LaCoSn6 [#123], at 1 GPa
functional: r2SCAN
lattice constant a: 4.438 Å
lattice constant c: 10.52 Å
density: 7.296 g/cm³
mean distance to the nearest neighbour: 2.862 Å
shortest distance from Sn to its first shell of neighbours: 2.696 Å
longest distance from Sn to its first shell of neighbours: 3.472 Å

Nb3Cr8Zn [#156]
functional: PBEsol
density of states within about 0.4 eV of the Fermi level: 0.945 states/eV per atom